Calculated properties

An ordered monolayer of the carboxylic acid C8H8O2 (R-COOH → RCOO* + ½ H2, R = benzyl) on clean (100) facet of TiN (2-molecule cell, 4.48 molecules/nm²) was studied in rev-vdW-DF2, where its mean count of surface attachment bonds equals 2 per molecule and its average O–Ti bond length (molecule–surface) equals 2.07 Å.